DFT results

compound & space group & method & result \\
\hline
Au2O(TeO3)2 & Pba2 & r²SCAN+rVV10 & electron mass parallel to the b-axis 0.58 m_0; electron effective mass along [100] 0.98 m_0; electron effective mass me* along the c direction 1.4 m_0 \\
TiRuRhPt & Pmmm & r²SCAN & reflectance at 450 nm 68 %; reflectance at 550 nm 67 %; reflectance at 633 nm 63 %; reflectance at 650 nm 63 % \\
HfTaMo14 & Cmmm & r²SCAN & Ta quadrupolar coupling magnitude 181 MHz; highest Ta NQR frequency 38.8 MHz \\
TaH2 & Fm-3m & r²SCAN & reflectance dip wavelength 480 nm; R_min at the reflectivity dip 41 % \\